A Re substitutional on Ti in lead zirconate titanate 50/50 [R3m, no. 160] was studied in r2SCAN (remark: this charge state isn't settled), where its distance between Re and its nearest neighbor O in the 0 charge state equals 2.01 Å, its Re off-site displacement, q = 0 equals 0.09 Å, its distance between Re and its nearest neighbor O in the -3 charge state equals 2.02 Å and its Re off-site displacement, q = -3 equals 0.09 Å.

Within HSE06, a Re substitutional on Te in α-tellurium(IV) oxide [P4$_{1}$2$_{1}$2, no. 92] (remark: this charge state isn't settled) is found to have a distance between Re and its nearest neighbor O in the 0 charge state of 1.86 Å, a Re off-site displacement, q = 0 of 0.22 Å, a distance between Re and its nearest neighbor O in the -1 charge state of 1.70 Å, a Re off-site displacement, q = -1 of 0.47 Å, a distance between Re and its nearest neighbor O in the -3 charge state of 1.71 Å and a Re off-site displacement, q = -3 of 0.57 Å.

Within DD-RSH-CAM, Re on Zr's site in monoclinic ZrO2 [P21/c] is found to have a distance between Re and its nearest neighbor O in the -3 charge state of 2.04 Å and a Re off-site displacement, q = -3 of 0.69 Å.